DFT results

underdense amorphous InGaZnO4 of density 5.24 g/cm³, Ga atom (bonded to 4 O; 3.85 Å from the defect) at interstitial H (charge +1; as a hydroxyl; nearest metals Ga at 2.4 Å, In at 2.6 Å, Zn at 2.7 Å, Ga at 2.9 Å and Zn at 3.4 Å) by HSE06 on r2SCAN geometries (remark: such values missed their lab check; a learned potential made the glass) -> quadrupole coupling C_Q of ⁷¹Ga 14.7 MHz
iridium monosilicide (IrSi) in Pnma, brittle cleavage parallel to the (001) crystallographic plane, structure type: MnP, cell edges: b < a < c, plane spacing at cut: 0.79 Å, termination: Si (both sides) by DFT (r2SCAN) (remark: r2SCAN probably overstates the clean faces' magnetism) -> rigid separation energy (at a rigid opening of 1.05 Å) 3.069 J/m², rigid separation energy (at a rigid opening of 1.4 Å) 3.853 J/m², rigid separation energy (at a rigid opening of 1.9 Å) 4.541 J/m², rigid separation energy (at a rigid opening of 2.6 Å) 4.967 J/m², rigid separation energy (at a rigid opening of 3.6 Å) 5.158 J/m², rigid separation energy (rigidly separated, far apart) 5.225 J/m²
cubic zinc sulphide, Al_Zn-V_Zn, lowest formation energy configuration for each q by hybrid DFT (HSE06) (remark: not checked against measurements) -> change in formation energy at a hydrostatic volume change of -1.5% (charge -1, Fermi level at the valence band top) -70 meV, change in formation energy at a hydrostatic volume change of +1.5% (charge -1, Fermi level at the valence band top) 53 meV, change in formation energy at -2% biaxial strain in the (001) plane in the most favourable orientation (charge -1, Fermi level at the valence band top) -152 meV, change in formation energy at +2% biaxial strain in the (001) plane in the most favourable orientation (charge -1, Fermi level at the valence band top) -63 meV, change in formation energy at -1% strain under uniaxial stress along [110] in the most favourable orientation (charge -1, Fermi level at the valence band top) -63 meV, change in formation energy at +1% strain under uniaxial stress along [110] in the most favourable orientation (charge -1, Fermi level at the valence band top) -18 meV
amorphous InGaO_x (In/Ga = 1/2), O atom (neighbours Ga at 1.82 Å (which has 5 O), Ga at 1.90 Å (5 O), In at 2.14 Å (4 O); 3.18 Å from the defect) at an O vacancy holding one H (charge 0; as H on metal; the missing O was bonded to 1 In and 3 Ga; nearest metals Ga at 1.4 Å, Ga at 2.2 Å, In at 2.3 Å, Ga at 2.7 Å and Ga at 3.3 Å) by HSE06 on r2SCAN geometries (remark: a learned potential made the glass; it may ionize in a larger cell; this form is never the stable one in HSE06) -> net s spin on the atom (in its PAW sphere) 0.010 electrons, net p spin on the atom (in its PAW sphere) 0.053 electrons
Ru(0001), with a full layer of H in fcc hollows, C atom (in C12H33HfN4, which has no bond to the surface; bonded to 3 H and C; one of 4 alike) of reacted Hf(NEtMe)4 (turned into C12H33HfN4 (with H from the slab, with no bond to the surface)), coverage 0.63 per nm² by r2SCAN on r2SCAN+rVV10 geometries (remark: other products may be lower) -> Bader charge of C (ground state) 0.04 e, range of the initial-state C 1s shifts over the like atoms (highest less lowest) 0.45 eV
single Sr atom on free-standing monolayer 1H-MoSe2 with a V_MoSe3 vacancy complex (one Mo and three neighbouring Se, cut from the upper face) by HSE06+rVV10 on r2SCAN+rVV10 geometries (remark: the same calculation in r2SCAN+rVV10 missed its lab check) -> binding energy (at its deepest site, against the free atom, positive if bound) 4.39 eV, energy relative to the free atom (at the transition state for passing through) -3.14 eV, energy relative to an adatom on the pristine sheet (at its deepest site) -3.09 eV, energy relative to an adatom on the pristine sheet (at the transition state for passing through) -1.83 eV
Zn0.67Mg0.33O with 8.33% cation-site Al doping compensated by 4.17% cation-site vacancies in the layered-hexagonal (h-BN-type) phase, layers held planar, no applied stress, one SQS realization with cell contents Zn26Mg16Al4O48 by DFT-LDA (remark: not checked against measurements) -> energy relative to the wurtzite phase 5.0 meV per formula unit
Mn GB diffusion in bcc Mo (along the Σ3(112)[1-10] STGB) by DFT (PBEsol) (remark: the same calculation in r2SCAN missed its lab check) -> activation energy including any defect formation (along [1-10]) 3.88 eV, activation energy including any defect formation (along [11-1]) 3.98 eV, activation energy in the easiest direction minus the bulk's -0.14 eV, activation energy in the easiest direction minus the bulk's, plus the segregation energy -0.28 eV